Computed values

Task: estimate the r2SCAN+U shifted to the HSE06 gap result for V₃O₂F₅ (Immm, #71).
Answer: calculated E_onset − Eg 0.56 eV, absorption threshold for vertical transitions at α = 10 μm⁻¹ 4.15 eV, direct optical absorption coefficient α at λ = 589 nm 0.00 per μm and ideal solar conversion efficiency of a 0.5 micron thick PV cell without phonon-assisted absorption 6.3 %

Task: estimate the r2SCAN shifted to the HSE06 gap result for Rb3RuO5 (P3121).
Answer: n(0) 2.04, optical dielectric constant 4.16, refractive index at 589 nm 1.88, static electronic birefringence 0.056, birefringence at 589 nm 0.126 and absorption threshold for vertical transitions at α = 1 μm⁻¹ 1.68 eV